Relaxed structures from a DFT study of Sc on Al's site at the threading edge (a-type) dislocation in AlN (P63mc)

They can include metastable forms and reference structures, such as a clean host or a free molecule. Learned potentials proposed many of the starting structures, and made any amorphous part.

The defect in the perfect supercell (Al335N336Sc, charge -1, net moment 0.1 μB), relaxed in r2SCAN:
672
Lattice="17.088 -18.8346 0 20.1949 18.8346 0 0 0 9.9566" pbc="T T T"
N 15.534 -14.343 1.888
N 18.642 -14.343 1.888
N 21.752 -14.348 1.882
N 10.871 -11.658 1.884
N 13.975 -11.653 1.885
N 17.088 -11.653 1.882
N 20.201 -11.652 1.885
N 23.305 -11.657 1.884
N 9.319 -8.968 1.884
N 12.425 -8.965 1.884
N 15.533 -8.965 1.884
N 18.643 -8.965 1.884
N 21.752 -8.964 1.884
N 24.857 -8.967 1.884
N 7.767 -6.279 1.884
N 10.873 -6.276 1.884
N 13.98 -6.276 1.884
N 17.088 -6.276 1.884
N 20.196 -6.275 1.884
N 23.303 -6.276 1.884
N 26.409 -6.278 1.884
N 29.515 -6.28 1.884
N 6.216 -3.59 1.884
N 9.322 -3.587 1.884
N 12.428 -3.586 1.884
N 15.535 -3.586 1.884
N 18.642 -3.586 1.884
N 21.748 -3.586 1.884
N 24.855 -3.587 1.884
N 27.96 -3.588 1.884
N 31.066 -3.591 1.884
N 1.558 -0.901 1.888
N 4.665 -0.9 1.882
N 7.771 -0.897 1.884
N 10.876 -0.896 1.884
N 13.982 -0.896 1.884
N 17.088 -0.896 1.884
N 20.194 -0.896 1.884
N 23.3 -0.896 1.884
N 26.406 -0.897 1.884
N 29.512 -0.898 1.884
N 32.617 -0.9 1.882
N 35.724 -0.901 1.888
N 3.113 1.791 1.887
N 6.222 1.795 1.885
N 9.326 1.795 1.884
N 12.431 1.794 1.884
N 15.536 1.794 1.884
N 18.641 1.794 1.884
N 21.747 1.794 1.884
N 24.852 1.794 1.884
N 27.957 1.794 1.884
N 31.06 1.795 1.885
N 34.17 1.791 1.888
N 7.771 4.486 1.884
N 10.877 4.485 1.884
N 13.982 4.484 1.884
N 17.088 4.484 1.884
N 20.194 4.484 1.884
N 23.3 4.484 1.884
N 26.406 4.484 1.884
N 29.512 4.485 1.884
N 32.618 4.487 1.883
N 9.323 7.176 1.884
N 12.428 7.174 1.884
N 15.535 7.174 1.884
N 18.641 7.173 1.884
N 21.747 7.173 1.884
N 24.854 7.174 1.884
N 27.96 7.175 1.884
N 10.875 9.865 1.884
N 13.98 9.863 1.884
N 17.088 9.863 1.884
N 20.194 9.863 1.884
N 23.301 9.863 1.884
N 26.408 9.864 1.884
N 15.532 12.551 1.884
N 18.641 12.552 1.884
N 21.748 12.552 1.884
N 24.856 12.552 1.884
N 17.085 15.238 1.885
N 20.195 15.242 1.882
N 23.304 15.239 1.885
N 17.087 -17.04 1.994
Al 13.978 -15.245 2.47
Al 17.088 -15.233 2.503
Al 20.198 -15.245 2.47
Al 12.424 -12.554 2.473
Al 21.752 -12.554 2.473
Al 15.532 -12.546 2.473
Al 18.644 -12.546 2.473
Al 10.873 -9.864 2.473
Al 13.979 -9.859 2.474
Al 17.088 -9.86 2.473
Al 20.197 -9.859 2.474
Al 23.304 -9.863 2.473
Al 26.409 -9.865 2.473
Al 9.321 -7.175 2.473
Al 12.427 -7.172 2.473
Al 15.534 -7.171 2.473
Al 18.642 -7.171 2.473
Al 21.75 -7.171 2.473
Al 24.855 -7.174 2.473
Al 27.961 -7.176 2.473
Al 4.664 -4.49 2.474
Al 7.769 -4.486 2.473
Al 10.875 -4.483 2.473
Al 13.981 -4.482 2.473
Al 17.088 -4.482 2.473
Al 20.195 -4.482 2.473
Al 23.302 -4.483 2.473
Al 26.407 -4.484 2.473
Al 29.513 -4.486 2.473
Al 3.114 -1.801 2.473
Al 6.218 -1.796 2.473
Al 9.323 -1.794 2.473
Al 12.429 -1.793 2.473
Al 15.535 -1.793 2.473
Al 18.641 -1.793 2.473
Al 21.747 -1.793 2.473
Al 24.853 -1.793 2.473
Al 27.959 -1.795 2.473
Al 31.064 -1.797 2.473
Al 34.168 -1.801 2.473
Al 1.564 0.891 2.502
Al 4.67 0.894 2.473
Al 7.774 0.896 2.474
Al 10.878 0.897 2.473
Al 13.983 0.897 2.473
Al 17.088 0.897 2.473
Al 20.194 0.897 2.473
Al 23.3 0.897 2.473
Al 26.405 0.897 2.474
Al 29.509 0.896 2.474
Al 32.613 0.894 2.473
Al 35.718 0.891 2.503
Al 6.218 3.589 2.473
Al 9.323 3.588 2.473
Al 12.429 3.588 2.473
Al 15.535 3.587 2.473
Al 18.641 3.587 2.473
Al 21.747 3.587 2.473
Al 24.853 3.587 2.473
Al 27.959 3.588 2.473
Al 31.065 3.589 2.473
Al 7.77 6.28 2.473
Al 10.875 6.278 2.473
Al 13.982 6.277 2.473
Al 17.088 6.277 2.473
Al 20.194 6.277 2.473
Al 23.301 6.277 2.473
Al 26.407 6.278 2.473
Al 29.513 6.279 2.473
Al 12.427 8.967 2.473
Al 15.534 8.967 2.473
Al 18.641 8.967 2.473
Al 21.748 8.967 2.473
Al 24.855 8.967 2.473
Al 27.962 8.968 2.473
Al 13.979 11.656 2.473
Al 17.087 11.656 2.473
Al 20.194 11.656 2.473
Al 23.302 11.656 2.473
Al 26.41 11.657 2.473
Al 15.53 14.344 2.474
Al 18.64 14.346 2.473
Al 21.749 14.346 2.473
Al 20.195 17.037 2.47
N 13.977 -15.245 4.368
N 17.088 -15.236 4.405
N 20.199 -15.244 4.368
N 12.425 -12.554 4.373
N 21.751 -12.554 4.373
N 15.532 -12.547 4.371
N 18.644 -12.547 4.371
N 10.873 -9.864 4.373
N 13.979 -9.86 4.373
N 17.088 -9.861 4.373
N 20.197 -9.859 4.373
N 23.303 -9.864 4.373
N 26.409 -9.865 4.373
N 9.321 -7.175 4.373
N 12.427 -7.172 4.373
N 15.534 -7.171 4.373
N 18.642 -7.171 4.373
N 21.749 -7.172 4.373
N 24.855 -7.174 4.373
N 27.961 -7.176 4.373
N 4.664 -4.489 4.373
N 7.769 -4.486 4.373
N 10.875 -4.483 4.373
N 13.982 -4.483 4.373
N 17.088 -4.482 4.373
N 20.195 -4.482 4.373
N 23.301 -4.483 4.373
N 26.407 -4.485 4.373
N 29.513 -4.486 4.373
N 3.113 -1.8 4.371
N 6.218 -1.796 4.373
N 9.323 -1.794 4.373
N 12.429 -1.793 4.373
N 15.535 -1.793 4.373
N 18.641 -1.793 4.373
N 21.747 -1.793 4.373
N 24.853 -1.793 4.373
N 27.959 -1.795 4.373
N 31.065 -1.796 4.373
N 34.169 -1.801 4.371
N 1.562 0.892 4.404
N 4.669 0.894 4.371
N 7.773 0.896 4.373
N 10.878 0.897 4.373
N 13.983 0.897 4.373
N 17.088 0.897 4.373
N 20.194 0.897 4.373
N 23.3 0.897 4.373
N 26.405 0.896 4.373
N 29.509 0.896 4.373
N 32.613 0.894 4.371
N 35.72 0.891 4.404
N 6.217 3.589 4.373
N 9.323 3.588 4.373
N 12.429 3.588 4.373
N 15.535 3.587 4.373
N 18.641 3.587 4.373
N 21.747 3.587 4.373
N 24.853 3.587 4.373
N 27.959 3.588 4.373
N 31.066 3.588 4.373
N 7.769 6.279 4.373
N 10.875 6.278 4.373
N 13.981 6.278 4.373
N 17.088 6.277 4.373
N 20.194 6.277 4.373
N 23.301 6.277 4.373
N 26.407 6.278 4.373
N 29.514 6.279 4.373
N 12.427 8.968 4.373
N 15.534 8.967 4.373
N 18.641 8.967 4.373
N 21.748 8.967 4.373
N 24.855 8.967 4.373
N 27.962 8.968 4.373
N 13.979 11.657 4.373
N 17.087 11.657 4.373
N 20.194 11.657 4.373
N 23.302 11.657 4.373
N 26.41 11.657 4.373
N 15.53 14.345 4.373
N 18.64 14.346 4.373
N 21.749 14.346 4.373
N 20.195 17.035 4.368
Al 17.088 -17.041 4.977
Al 15.524 -14.339 4.962
Al 18.652 -14.339 4.962
Al 21.752 -14.348 4.962
Al 10.872 -11.658 4.962
Al 13.977 -11.653 4.961
Al 17.088 -11.655 4.963
Al 20.199 -11.653 4.961
Al 23.304 -11.657 4.962
Al 9.32 -8.968 4.962
Al 12.425 -8.965 4.962
Al 15.534 -8.965 4.962
Al 18.642 -8.965 4.962
Al 21.751 -8.965 4.962
Al 24.856 -8.968 4.962
Al 7.768 -6.279 4.962
Al 10.874 -6.277 4.962
Al 13.981 -6.276 4.962
Al 17.088 -6.276 4.962
Al 20.195 -6.276 4.962
Al 23.303 -6.276 4.962
Al 26.408 -6.278 4.962
Al 29.514 -6.28 4.962
Al 6.216 -3.59 4.962
Al 9.322 -3.587 4.962
Al 12.428 -3.586 4.962
Al 15.535 -3.586 4.962
Al 18.642 -3.586 4.962
Al 21.748 -3.586 4.962
Al 24.854 -3.587 4.962
Al 27.96 -3.588 4.962
Al 31.066 -3.59 4.962
Al 1.557 -0.911 4.962
Al 4.664 -0.899 4.962
Al 7.77 -0.897 4.962
Al 10.876 -0.897 4.962
Al 13.982 -0.896 4.962
Al 17.088 -0.896 4.962
Al 20.194 -0.896 4.962
Al 23.3 -0.896 4.962
Al 26.406 -0.897 4.962
Al 29.512 -0.898 4.962
Al 32.618 -0.9 4.963
Al 35.725 -0.912 4.962
Al 3.121 1.798 4.962
Al 6.221 1.794 4.961
Al 9.325 1.794 4.962
Al 12.43 1.794 4.962
Al 15.535 1.794 4.962
Al 18.641 1.794 4.962
Al 21.747 1.794 4.962
Al 24.852 1.794 4.962
Al 27.957 1.794 4.962
Al 31.062 1.794 4.961
Al 34.161 1.797 4.962
Al 7.77 4.486 4.962
Al 10.876 4.485 4.962
Al 13.982 4.484 4.962
Al 17.088 4.484 4.962
Al 20.194 4.484 4.962
Al 23.3 4.484 4.962
Al 26.406 4.484 4.962
Al 29.512 4.485 4.962
Al 32.619 4.486 4.962
Al 9.322 7.176 4.962
Al 12.428 7.174 4.962
Al 15.535 7.174 4.962
Al 18.641 7.174 4.962
Al 21.748 7.174 4.962
Al 24.854 7.174 4.962
Al 27.961 7.175 4.962
Al 10.874 9.865 4.962
Al 13.98 9.864 4.962
Al 17.087 9.863 4.962
Al 20.194 9.863 4.962
Al 23.301 9.864 4.962
Al 26.408 9.864 4.962
Al 15.532 12.552 4.962
Al 18.641 12.553 4.962
Al 21.748 12.553 4.962
Al 24.856 12.552 4.962
Al 17.084 15.24 4.961
Al 20.194 15.242 4.962
Al 23.305 15.241 4.961
N 17.088 -17.041 6.917
N 15.517 -14.335 6.854
N 18.658 -14.335 6.853
N 21.755 -14.346 6.863
N 10.87 -11.657 6.862
N 13.974 -11.651 6.86
N 17.088 -11.655 6.863
N 20.201 -11.65 6.86
N 23.306 -11.656 6.862
N 9.319 -8.968 6.862
N 12.424 -8.964 6.861
N 15.533 -8.965 6.862
N 18.643 -8.964 6.862
N 21.752 -8.964 6.861
N 24.857 -8.967 6.862
N 7.767 -6.279 6.862
N 10.873 -6.276 6.862
N 13.98 -6.276 6.862
N 17.088 -6.275 6.862
N 20.196 -6.275 6.862
N 23.303 -6.276 6.862
N 26.409 -6.278 6.862
N 29.515 -6.28 6.862
N 6.216 -3.59 6.862
N 9.322 -3.587 6.862
N 12.428 -3.586 6.862
N 15.535 -3.586 6.862
N 18.642 -3.586 6.862
N 21.748 -3.586 6.862
N 24.855 -3.587 6.862
N 27.96 -3.588 6.862
N 31.066 -3.591 6.862
N 1.558 -0.92 6.853
N 4.664 -0.899 6.863
N 7.771 -0.897 6.862
N 10.876 -0.896 6.862
N 13.982 -0.896 6.862
N 17.088 -0.896 6.862
N 20.194 -0.896 6.862
N 23.3 -0.896 6.862
N 26.406 -0.897 6.862
N 29.511 -0.898 6.862
N 32.618 -0.899 6.863
N 35.725 -0.92 6.853
N 3.129 1.801 6.853
N 6.224 1.795 6.86
N 9.327 1.795 6.861
N 12.431 1.794 6.862
N 15.536 1.794 6.862
N 18.641 1.794 6.862
N 21.747 1.794 6.862
N 24.852 1.794 6.862
N 27.956 1.794 6.861
N 31.058 1.795 6.86
N 34.154 1.801 6.853
N 7.772 4.486 6.862
N 10.877 4.485 6.862
N 13.982 4.484 6.862
N 17.088 4.484 6.862
N 20.194 4.484 6.862
N 23.3 4.484 6.862
N 26.406 4.484 6.862
N 29.511 4.486 6.862
N 32.617 4.488 6.863
N 9.323 7.176 6.862
N 12.429 7.174 6.862
N 15.535 7.174 6.862
N 18.641 7.173 6.862
N 21.747 7.173 6.862
N 24.854 7.174 6.862
N 27.96 7.175 6.862
N 10.875 9.865 6.862
N 13.98 9.863 6.862
N 17.087 9.863 6.862
N 20.194 9.862 6.862
N 23.301 9.863 6.862
N 26.408 9.863 6.862
N 15.532 12.55 6.861
N 18.64 12.551 6.862
N 21.748 12.551 6.862
N 24.857 12.551 6.861
N 17.083 15.237 6.86
N 20.194 15.239 6.863
N 23.306 15.237 6.86
Al 17.088 -15.201 7.427
Al 1.593 0.874 7.426
Al 35.69 0.874 7.426
Al 13.976 -15.244 7.452
Al 20.201 -15.244 7.452
Al 12.424 -12.552 7.451
Al 21.752 -12.552 7.451
Al 15.528 -12.543 7.452
Al 18.648 -12.543 7.452
Al 10.872 -9.864 7.451
Al 13.978 -9.858 7.451
Al 17.088 -9.859 7.451
Al 20.198 -9.858 7.451
Al 23.304 -9.863 7.451
Al 26.409 -9.865 7.451
Al 9.321 -7.175 7.451
Al 12.426 -7.171 7.451
Al 15.534 -7.171 7.451
Al 18.642 -7.171 7.451
Al 21.75 -7.171 7.451
Al 24.856 -7.174 7.451
Al 27.961 -7.176 7.451
Al 4.664 -4.491 7.451
Al 7.769 -4.486 7.451
Al 10.875 -4.483 7.451
Al 13.981 -4.482 7.451
Al 17.088 -4.482 7.451
Al 20.195 -4.482 7.451
Al 23.302 -4.483 7.451
Al 26.407 -4.484 7.451
Al 29.513 -4.487 7.451
Al 3.114 -1.806 7.452
Al 6.219 -1.796 7.451
Al 9.324 -1.794 7.451
Al 12.429 -1.793 7.451
Al 15.535 -1.793 7.451
Al 18.641 -1.793 7.451
Al 21.747 -1.793 7.451
Al 24.853 -1.793 7.451
Al 27.958 -1.795 7.451
Al 31.064 -1.797 7.451
Al 34.168 -1.807 7.452
Al 4.675 0.896 7.452
Al 7.775 0.897 7.451
Al 10.878 0.897 7.451
Al 13.983 0.897 7.451
Al 17.088 0.897 7.451
Al 20.194 0.897 7.451
Al 23.3 0.897 7.451
Al 26.404 0.897 7.451
Al 29.507 0.896 7.451
Al 32.607 0.896 7.452
Al 6.219 3.589 7.451
Al 9.324 3.588 7.451
Al 12.429 3.588 7.451
Al 15.535 3.587 7.451
Al 18.641 3.587 7.451
Al 21.747 3.587 7.451
Al 24.853 3.587 7.451
Al 27.958 3.588 7.451
Al 31.064 3.588 7.451
Al 7.77 6.28 7.451
Al 10.875 6.278 7.451
Al 13.982 6.277 7.451
Al 17.088 6.277 7.451
Al 20.194 6.277 7.451
Al 23.301 6.277 7.451
Al 26.407 6.278 7.451
Al 29.513 6.279 7.451
Al 12.427 8.967 7.451
Al 15.534 8.967 7.451
Al 18.641 8.967 7.451
Al 21.748 8.967 7.451
Al 24.855 8.967 7.451
Al 27.961 8.968 7.451
Al 13.979 11.656 7.451
Al 17.086 11.656 7.451
Al 20.194 11.656 7.451
Al 23.302 11.656 7.451
Al 26.41 11.656 7.451
Al 15.53 14.343 7.451
Al 18.639 14.345 7.451
Al 21.75 14.345 7.451
Al 20.195 17.034 7.452
N 17.089 -15.081 9.303
N 1.697 0.814 9.302
N 35.585 0.813 9.302
N 13.979 -15.246 9.356
N 20.196 -15.246 9.356
N 12.423 -12.552 9.351
N 21.753 -12.551 9.351
N 15.518 -12.518 9.351
N 18.658 -12.518 9.351
N 10.872 -9.863 9.351
N 13.975 -9.851 9.351
N 17.088 -9.852 9.35
N 20.201 -9.851 9.351
N 23.304 -9.862 9.351
N 26.409 -9.865 9.351
N 9.322 -7.175 9.351
N 12.426 -7.169 9.351
N 15.534 -7.169 9.351
N 18.642 -7.169 9.351
N 21.75 -7.169 9.351
N 24.855 -7.174 9.351
N 27.96 -7.176 9.351
N 4.669 -4.497 9.35
N 7.771 -4.487 9.351
N 10.876 -4.483 9.351
N 13.982 -4.482 9.351
N 17.088 -4.481 9.351
N 20.195 -4.481 9.351
N 23.301 -4.482 9.351
N 26.406 -4.485 9.351
N 29.511 -4.488 9.351
N 3.131 -1.827 9.351
N 6.225 -1.8 9.35
N 9.326 -1.795 9.351
N 12.43 -1.793 9.351
N 15.536 -1.792 9.351
N 18.641 -1.792 9.351
N 21.747 -1.793 9.351
N 24.852 -1.794 9.351
N 27.956 -1.796 9.351
N 31.058 -1.8 9.35
N 34.151 -1.828 9.351
N 4.702 0.892 9.351
N 7.783 0.896 9.351
N 10.881 0.897 9.351
N 13.984 0.897 9.351
N 17.089 0.897 9.351
N 20.194 0.897 9.351
N 23.299 0.897 9.351
N 26.402 0.896 9.351
N 29.5 0.895 9.351
N 32.581 0.892 9.351
N 6.22 3.589 9.351
N 9.325 3.588 9.351
N 12.43 3.588 9.351
N 15.535 3.587 9.351
N 18.641 3.587 9.351
N 21.747 3.587 9.351
N 24.853 3.587 9.351
N 27.958 3.588 9.351
N 31.062 3.589 9.351
N 7.77 6.28 9.351
N 10.875 6.278 9.351
N 13.981 6.277 9.351
N 17.088 6.277 9.351
N 20.194 6.277 9.351
N 23.301 6.277 9.351
N 26.407 6.278 9.351
N 29.512 6.279 9.351
N 12.427 8.967 9.351
N 15.534 8.966 9.351
N 18.641 8.966 9.351
N 21.748 8.966 9.351
N 24.855 8.967 9.351
N 27.962 8.968 9.351
N 13.977 11.654 9.351
N 17.086 11.655 9.351
N 20.194 11.655 9.351
N 23.303 11.655 9.351
N 26.412 11.655 9.351
N 15.525 14.337 9.351
N 18.639 14.343 9.351
N 21.75 14.343 9.351
N 20.195 17.038 9.355
Sc 17.088 -17.041 9.872
Al 15.519 -14.304 9.94
Al 18.657 -14.303 9.941
Al 21.755 -14.346 9.94
Al 10.87 -11.657 9.94
Al 23.307 -11.656 9.94
Al 13.968 -11.64 9.942
Al 17.088 -11.645 9.938
Al 20.208 -11.64 9.942
Al 9.319 -8.968 9.941
Al 12.423 -8.961 9.941
Al 15.533 -8.961 9.94
Al 18.644 -8.961 9.94
Al 21.754 -8.96 9.941
Al 24.857 -8.967 9.941
Al 7.768 -6.28 9.94
Al 10.873 -6.276 9.941
Al 13.98 -6.275 9.94
Al 17.088 -6.274 9.94
Al 20.196 -6.274 9.94
Al 23.303 -6.275 9.941
Al 26.408 -6.278 9.941
Al 29.514 -6.281 9.94
Al 6.218 -3.592 9.94
Al 9.323 -3.588 9.94
Al 12.428 -3.586 9.94
Al 15.535 -3.586 9.94
Al 18.642 -3.586 9.94
Al 21.748 -3.586 9.94
Al 24.854 -3.586 9.941
Al 27.959 -3.589 9.94
Al 31.064 -3.593 9.94
Al 1.585 -0.933 9.94
Al 4.672 -0.904 9.938
Al 7.774 -0.898 9.94
Al 10.878 -0.897 9.94
Al 13.983 -0.896 9.94
Al 17.088 -0.896 9.941
Al 20.194 -0.896 9.941
Al 23.3 -0.896 9.941
Al 26.405 -0.897 9.94
Al 29.508 -0.899 9.94
Al 32.61 -0.904 9.938
Al 35.697 -0.934 9.941
Al 3.155 1.784 9.94
Al 6.236 1.795 9.942
Al 9.33 1.795 9.941
Al 12.432 1.794 9.941
Al 15.536 1.794 9.941
Al 18.641 1.794 9.941
Al 21.747 1.794 9.941
Al 24.851 1.794 9.941
Al 27.952 1.794 9.941
Al 31.046 1.795 9.942
Al 34.128 1.784 9.94
Al 7.772 4.487 9.94
Al 10.877 4.485 9.941
Al 13.982 4.484 9.941
Al 17.088 4.484 9.941
Al 20.194 4.484 9.941
Al 23.3 4.484 9.941
Al 26.405 4.485 9.941
Al 29.51 4.486 9.94
Al 32.616 4.488 9.94
Al 9.323 7.176 9.941
Al 12.428 7.174 9.941
Al 15.535 7.174 9.941
Al 18.641 7.173 9.941
Al 21.747 7.173 9.941
Al 24.854 7.174 9.941
Al 27.96 7.175 9.941
Al 10.874 9.865 9.941
Al 13.98 9.862 9.941
Al 17.087 9.862 9.941
Al 20.194 9.862 9.941
Al 23.301 9.863 9.941
Al 26.409 9.863 9.941
Al 15.53 12.547 9.941
Al 24.859 12.548 9.941
Al 18.641 12.55 9.94
Al 21.748 12.55 9.94
Al 17.077 15.226 9.942
Al 20.195 15.239 9.939
Al 23.311 15.226 9.942
